RaAl2Si2O8 (P-3)
functional: DFT-r2SCAN
field gradient Vzz (Si): -0.88 ×10²¹ V/m²
field gradient's asymmetry (Si): 0.00

AgPt4Sr2As3 (P-4m2)
functional: DFT-r2SCAN
states at the Fermi level: 0.41 per eV per atom

GaLiTeS (Cc)
functional: DFT-HSE06
calculated band gap: 3.04 eV

Ag3Ca2 (R-3m)
functional: DFT-r2SCAN
states at the Fermi level: 0.41 per eV per atom